DFT results

## Ge2MgSe4 [R3m, rhombohedral]
r2SCAN+rVV10 results
ΔH_f: -0.46 eV per atom

## Al6Ge5 (aluminum germanide) [R-3c, rhombohedral]
r2SCANh results
ΔH_f: 0.04 eV per atom

## GaVO4 (gallium vanadium oxide) [I-4, tetragonal]
r2SCAN meta-GGA results
ΔH_f: -2.29 eV per atom

## intermetallic Nb2Au3 [I4/mmm, tetragonal]
r2SCAN+rVV10 results
ΔH_f: -0.15 eV per atom

## LiBa2ReN4 (lithium barium rhenium nitride) [P2_1/m, monoclinic]
r2SCAN meta-GGA results
ΔH_f: -1.00 eV per atom

## TlAgV2O6 (thallium silver vanadium oxide) [C2/c, monoclinic]
HSE06 hybrid DFT results
ΔH_f: -1.88 eV per atom

## Sr3BiN (strontium bismuth nitride) [P6_3/mmc, hexagonal]
r2SCAN meta-GGA results
ΔH_f: -1.05 eV per atom

## PbS3 (lead sulfide) [P2_1/m, monoclinic]
r2SCAN+rVV10 results
ΔH_f: -0.25 eV per atom

## intermetallic YFe2 [P6_3/mmc, hexagonal]
r2SCAN meta-GGA results
ΔH_f: 0.05 eV per atom

## ScSb15O24 [Pm]
r2SCAN meta-GGA results
ΔH_f: -1.50 eV per atom

## ordered Hg0.75Zn0.25S [P-43m, cubic]
r2SCAN meta-GGA results
ΔH_f: -0.39 eV per atom

## La18Mn8AgSb36 (lanthanum manganese silver antimonide) [C2, monoclinic]
r2SCAN meta-GGA results
ΔH_f: -0.92 eV per atom

## TlTbTe2 (thallium terbium telluride) [R-3m, rhombohedral]
r2SCAN+rVV10 results
ΔH_f: -1.24 eV per atom

## SrCeCu2Ge2 [P-3m1]
r2SCAN meta-GGA results
ΔH_f: -0.61 eV per atom

## TiCo5 [Cmmm]
r2SCAN meta-GGA results
ΔH_f: -0.10 eV per atom

## Br8Mg7O18Sb10 [P-1, triclinic]
r2SCAN+U+rVV10 results
ΔH_f: -1.83 eV per atom